Calculated properties

Crystal, Symmetry, Functional, Result
AuRbSe, "Cmcm, #63", r²SCAN+rVV10, elastic tensor component C11 46.4 GPa; elastic tensor component C12 2.5 GPa; elastic tensor component C13 1.2 GPa; elastic tensor component C22 46.2 GPa; elastic tensor component C23 22.4 GPa; elastic tensor component C33 29.3 GPa
C16H13BrO, "P-1, #2", r²SCAN+rVV10, modulus of the bromine nuclear quadrupole coupling e²Qq/h 540 MHz; highest nuclear quadrupole resonance frequency of bromine 271 MHz
YS3H3, "P63/m, #176", r²SCAN, ΔEf -0.95 eV/atom
BiRh8Y3, "R3m, #160", r²SCAN, worst-axis ρ0λ 21.0 ×10⁻¹⁶ Ω m²
melanothallite (Cu2OCl2), -, HSE06, calculated minimum direct energy gap 3.14 eV
ZnPdMg2Ba, "P4/mmm, #123", r²SCAN, μ0M 0.033 T; spin polarisation P(EF) 26 %
ZnP2, Pna21, r²SCAN + spin-orbit coupling, valence-band spin splitting 0.00 meV; conduction-band spin splitting Δc 7 meV
NbIBrCl2, "Immm, #71", r²SCAN+rVV10 shifted to the HSE06 gap, calculated blueshift of the absorption onset from the bandgap 0.39 eV; photon energy at which the direct absorption coefficient reaches 10 μm⁻¹ 3.08 eV; coefficient of direct absorption for 589 nm light 0.39 per μm; ideal PCE at 0.5 μm absorber thickness (direct transitions only) 15.2 %